Computed values

compound & space group & case & theory & remark & result \\
\hline
Sn$_4$CGe$_3$ & P3m1, No. 156 & - & r²SCAN+rVV10+SOC & doubtful: it includes the strain energy of another functional's geometry & enthalpy of formation 0.4 eV per atom \\
PtNiAl2 & I-4m2 & - & DFT-LDA & - & lowest zone-center optical phonon frequency (negative if imaginary) 150.6 cm^-1 \\
MgSiO$_3$ & P2$_1$/c, No. 14 & biaxially strained by +3% in the (100) plane, cell otherwise fixed & r2SCAN meta-GGA & - & avg. NN distance r$_{NN}$ 1.702 Å; smallest first-neighbour distance of silicon 1.597 Å; maximum distance from Si to its first-shell neighbors 1.673 Å \\
cubic perovskite SrTaO3 & Pm-3m & +4.5% biaxial strain in the (110) plane & r2SCAN meta-GGA & - & crystallographic density D$_x$ 7.649 g/cc; avg. NN distance r$_{NN}$ 2.183 Å; smallest first-neighbour distance of tantalum 2.023 Å; maximum distance from Ta to its first-shell neighbors 2.107 Å; perpendicular strain ε$_⊥$ along the (110) normal -3.966 % \\